DFT results

Formula, Case, Theory, Remark, Result
one Ta atom on free-standing monolayer h-BN with a single N vacancy, -, HSE06+rVV10 on r²SCAN+rVV10 geometries, "not checked against measurements; a trap on the path costs more to leave; from below, a trap on the path costs more to leave; leaving the opening costs more", "through-layer migration barrier for an atom landing on the upper face, relative to its landing site 2.24 eV; through-layer migration barrier for an atom landing on the lower face, relative to its landing site 2.24 eV"
diffusion of the B interstitial or interstitialcy along the Σ9 (221)[1-10] symmetric tilt grain boundary in diamond-cubic Si, charge 0, HSE06 hybrid DFT, not checked against measurements, "defect segregation energy E_seg, referenced to the same defect in bulk silicon (negative if bound) -1.21 eV"
"amorphous mixed oxide of indium, gallium and zinc in the atomic proportions 1:3:2", "O atom (bonded to 2 Ga and 1 Zn at 1.84 to 2.05 Å), defect-free, quenched sample 4", LAK on r²SCAN geometries, such values missed their lab check; a learned potential made the glass, ¹⁷O quadrupolar coupling constant C_Q 5.96 MHz
"BuNH2 adsorbed on hydroxylated anatase TiO2(001), with 4.7 terminal OH per nm²", "coverage 0.78 per nm², reacted: C4H12N (with H from the surface, unbound)", RPBE-D3//r²SCAN+rVV10, not checked against measurements; the real surface's reconstruction is left out; other products may be lower, reactive adsorption energy relative to the gas-phase molecule (negative = exothermic) -1.42 eV
bare Ru(0001), "reaction Hf(NMe2)4 → C8H23HfN4* + H* (by C-H scission; Hf(NMe2)4 = tetrakis(dimethylamido)hafnium) at a full inhibitor layer of C6H6 (bound by C6H6 → C6H6*; 2.5 per nm²), 1.57 nm² cell, gas at 10 Pa", transition-state theory on r²SCAN+rVV10, "not checked against measurements; assumes that the H is carried off; includes a rearrangement of the surface; the inhibitors move aside, over an unknown barrier; with estimated vibrations", "log10 of the net rate per site in s⁻¹ at 150 °C, ignoring competing reactions -16.5; log10 of the net rate per site in s⁻¹ at 250 °C, ignoring competing reactions -14.7; log10 of the net rate per site in s⁻¹ at 350 °C, ignoring competing reactions -13.4"
pristine Pt(111), "reaction Hf(NMe2)4 → Hf(NMe2)3* + NMe2* (Hf(NMe2)4 = tetrakis(dimethylamido)hafnium) at a full inhibitor layer of acetylacetone (enol) (bound by Hacac → C5H7O2* + ½ H2; 2.4 per nm²), 1.67 nm² cell, gas at 10 Pa", transition-state theory on optB88-vdW//r²SCAN+rVV10, "not checked against measurements; from a constrained structure, not a true saddle; other bonds change too; the inhibitors move aside, over an unknown barrier; with estimated vibrations", log10 of the forward rate constant from the adsorbed state (s⁻¹) at 250 °C -4.3
isolated neutral K–Rb atom pair, "lowest electronic state found, relative to the separate atoms", scalar-relativistic LDA, not checked against measurements, interatomic potential at 2 Å 4.662 eV; interatomic potential at 2.2 Å 2.320 eV; interatomic potential at 2.4 Å 1.111 eV; interatomic potential at 2.6 Å 0.448 eV; interatomic potential at 2.8 Å 0.045 eV; interatomic potential at 3 Å -0.223 eV
amorphous SiO2, -, HSE06 on r²SCAN+rVV10 cells, a learned potential made the glass, calculated electronic gap with band tails included 7.50 eV